compound & case & functional & remark & result \\
\hline
monoclinic Hf0.5Zr0.5O2, space group P21/c, doped with scandium (6.25% of cation sites) and containing 1.56% compensating oxygen vacancies & clamped to the polar phase's (001) plane at 0% biaxial strain, in its own lowest orientation, one quasi-random Hf15Zr15Sc2O63 cell & r2SCAN+rVV10 & - & CN_eff(Sc) 6.2; average length of bonds to Sc 2.128 Å; CN_eff(Hf) 6.7; average length of bonds to Hf 2.123 Å; CN_eff(Zr) 6.6; average length of bonds to Zr 2.136 Å \\
tetragonal Hf0.5Zr0.5O2 in P42/nmc with Ga at 6.25% and Sc at 6.25% of the cation sites and O vacancies at 3.12% of the O sites for charge neutrality & stress-free, one quasi-random Hf14Zr14Ga2Sc2O62 cell & r2SCAN+rVV10 & - & CN_eff(Sc) 6.7; average length of bonds to Sc 2.162 Å; CN_eff(O) 3.4; average length of bonds to O 2.133 Å \\
t-phase Hf0.5Zr0.5O2 (space group P42/nmc) with 6.25 cation% Sc and 6.25 cation% Ta & stress-free, one quasi-random Hf14Zr14Sc2Ta2O64 cell & r2SCAN+rVV10 & - & CN_eff(Sc) 6.3; average length of bonds to Sc 2.155 Å; CN_eff(Hf) 6.5; average length of bonds to Hf 2.131 Å; CN_eff(Zr) 6.7; average length of bonds to Zr 2.151 Å \\
perovskite phase of LaScO3 & (111) film at 0% biaxial strain, space group Pnma & r2SCAN+rVV10 & not checked against measurements; functionals give different space groups & CN_eff(Sc) 6; maximum deviation of scandium from its ideal crystallographic position 0.00 Å; maximum deviation of oxygen from its ideal crystallographic position 0.59 Å \\
monoclinic (P21/c) ZrO2 with Sc on 9.38% of the cation sites and V on 9.38% of the cation sites & stress-free, one quasi-random Zr26Sc3V3O64 cell & r2SCAN+rVV10 & - & CN_eff(Sc) 6.1; average length of bonds to Sc 2.127 Å; CN_eff(Zr) 6.5; average length of bonds to Zr 2.128 Å; CN_eff(V) 4.4; average length of bonds to V 1.817 Å \\
Sc-doped, O-deficient Pca2_1 ZrO2 with Sc on 6.25% of cation sites and O vacancies on 1.56% (charge-compensating) plus 3.12% (uncompensated) of the O sites & stress-free, one quasi-random Zr30Sc2O61 cell & r2SCAN+rVV10 & - & CN_eff(Sc) 6.2; average length of bonds to Sc 2.136 Å; CN_eff(Zr) 6.4; average length of bonds to Zr 2.139 Å; CN_eff(O) 3.4; average length of bonds to O 2.139 Å \\
Sc-doped polar orthorhombic Hf0.5Zr0.5O2 (Pca2₁) with Sc on 12.5% of cation sites and charge-compensating vacancies on 3.12% of O sites & (001) film at 0% biaxial strain, one quasi-random Hf14Zr14Sc4O62 cell & r2SCAN+rVV10 & - & CN_eff(Sc) 6.2; average length of bonds to Sc 2.136 Å; CN_eff(Hf) 6.6; average length of bonds to Hf 2.126 Å; CN_eff(Zr) 6.5; average length of bonds to Zr 2.138 Å \\
antipolar orthorhombic (Pbca) HfO2 with Sc on 12.5% of the cation sites and Ta on 12.5% of the cation sites & stress-free, one quasi-random Hf24Sc4Ta4O64 cell & r2SCAN+rVV10 & - & CN_eff(Sc) 6.7; average length of bonds to Sc 2.157 Å; CN_eff(Hf) 6.8; average length of bonds to Hf 2.130 Å; CN_eff(Ta) 6.7; average length of bonds to Ta 2.047 Å \\